aqueous cleavage of the In-O bond of In(OH)2(H2O)-OZn(OH)(H2O)2 (a cluster model of an oxide of In, Ga, Zn or Sn, such as IGZO or ITO) by OH⁻, 3 further explicit waters, etchant at 1 mol/L, hydrolysis
functional: LC-ωPBE-D3(BJ)/SMD//B3LYP-D4
remark: this method missed its lab check; the change with temperature is unreliable; the metal has fewer neighbors than in many solids, so may react far more easily than its film; the metal may hold too few waters; ωB97M-V's barriers on metals are below measured ones; forms with a further bridge, which can be much lower, were left out
log10 of the Eyring rate per bond in s⁻¹ (80 °C, 1 mol/L of etchant): 7.4

Si–H bond-breaking reaction of the model silicon cluster Si(SiH3)(OH)2-H with water in the aqueous phase, 3 further explicit waters, in pure water, associative path
functional: DLPNO-CCSD(T)/CBS//B3LYP-D4 plus ωB97M-V/SMD solvation
remark: this method missed its lab check; the change with temperature is unreliable
log10 of the Eyring rate per bond in s⁻¹ (80 °C, in pure water): -4.3
log10 of the Eyring rate per bond in s⁻¹ (160 °C, in pure water): -2.7

aqueous cleavage of the Si-O bond of Si(CH=CH2)(OH)2-OSiH3 (a cluster model of a low-k film or a silane's monolayer) by HF2⁻, 3 further explicit waters, etchant at 1 mol/L, associative path
functional: PBE0-D3(BJ)/SMD//B3LYP-D4
remark: this method missed its lab check; the change with temperature is unreliable
log10 of the Eyring rate per bond in s⁻¹ (80 °C, 1 mol/L of etchant): 3.3

aqueous wet-etch step in which HF breaks the Si-Br bond of Si(SiH3)3-Br (a cluster model for silicon previously etched with a halogen), no further explicit waters, etchant at 1 mol/L, direct path with no adduct
functional: ωB97M-V/C-PCM//B3LYP-D4
remark: this method missed its lab check; the change with temperature is unreliable
log10 of the Eyring rate per bond in s⁻¹ (80 °C, 1 mol/L of etchant): -9.8

the aqueous cleavage of the Hf-O bond of Hf(OH)2F-OHf(OH)3 (a cluster model of HfO2) by HCl, 3 further explicit waters, etchant at 1 mol/L, its parts already together, a path on which the metal first binds the new group
functional: LC-ωPBE-D3(BJ)/SMD//B3LYP-D4
remark: this method missed its lab check; the change with temperature is unreliable; the metal has fewer neighbors than in many solids, so may react far more easily than its film; the metal may hold too few waters; ωB97M-V's barriers on metals are below measured ones; forms with a further bridge, which can be much lower, were left out
log10 of the Eyring rate per bond in s⁻¹ (80 °C, 1 mol/L of preassociated etchant): 4.5

Si–O bond cleavage in Si(OSiH3)2F-OSiH3 (a cluster model of SiO2) by HF in aqueous solution, 3 further explicit waters, etchant at 1 mol/L, associative path
functional: LC-ωPBE-D3(BJ)/SMD//B3LYP-D4
remark: this method missed its lab check; the change with temperature is unreliable
log10 of the Eyring rate per bond in s⁻¹ (80 °C, 1 mol/L of etchant): 4.2

the aqueous cleavage of the Si-Cl bond of SiCl3-Cl by water (helped by HF), 3 further explicit waters, etchant at 1 mol/L, associative path
functional: DLPNO-CCSD(T)/CBS//B3LYP-D4 plus ωB97M-V/SMD solvation
remark: this method missed its lab check; the change with temperature is unreliable
log10 of the Eyring rate per bond in s⁻¹ (80 °C, 1 mol/L of etchant): 1.0

aqueous cleavage of the Si-N bond of Si(NHSiH3)2F-NHSiH3 (a cluster model of silicon nitride) by H2O2 (keeping its O-O bond), 3 further explicit waters, etchant at 1 mol/L, associative path
functional: PBE0-D3(BJ)/SMD//B3LYP-D4
remark: this method missed its lab check; the change with temperature is unreliable; ωB97M-V's Si-N barriers are far below those from measured etch rates
log10 of the Eyring rate per bond in s⁻¹ (80 °C, 1 mol/L of etchant): 1.2

aqueous oxidation of the Si-H bond of Si(OSiH3)3-H (a cluster model of silicon's native oxide) by HO2⁻, 3 further explicit waters, etchant at 1 mol/L, multistep oxidation
functional: r2SCAN-D4/SMD//B3LYP-D4
remark: this method missed its lab check; the change with temperature is unreliable
log10 of the Eyring rate per bond in s⁻¹ (80 °C, 1 mol/L of etchant): 6.9

breaking of the Si-O bond in a cluster model of SiO2, SiF3-OSi(OH)3, on reaction with H2PO4⁻ in the aqueous phase, 3 further explicit waters, etchant at 1 mol/L, associative path
functional: PBE0-D3(BJ)/SMD//B3LYP-D4
remark: this method missed its lab check; the change with temperature is unreliable
log10 of the Eyring rate per bond in s⁻¹ (80 °C, 1 mol/L of etchant): 6.6
log10 of the Eyring rate per bond in s⁻¹ (160 °C, 1 mol/L of etchant): 7.7

Si–H bond breaking by F⁻ attack on Si(GeH3)2(SiH3)-H in water (cluster model for SiGe), 3 further explicit waters, etchant at 1 mol/L, associative path
functional: PBE0-D3(BJ)/SMD//B3LYP-D4
remark: this method missed its lab check; the change with temperature is unreliable
log10 of the Eyring rate per bond in s⁻¹ (80 °C, 1 mol/L of etchant): -7.0

aqueous cleavage of the Si-O bond of Si(CH3)3-OSi(OH)3 (a cluster model of a silylated oxide or low-k film) by HF with H3O⁺, 3 further explicit waters, etchant at 1 mol/L, its parts already together, direct path with no adduct
functional: PBE0-D3(BJ)/SMD//B3LYP-D4
remark: this method missed its lab check; the change with temperature is unreliable
log10 of the Eyring rate per bond in s⁻¹ (80 °C, 1 mol/L of preassociated etchant): -3.5